## dissociative (e,2e) ionization of gas-phase Zn(NiPr2) to Zn⁺ and neutral NiPr2
B2GP-PLYP-D3(BJ)//ωB97X-D3(BJ) results
remark: not checked against measurements
0 K thermochemical limit for the reaction: 9.84 eV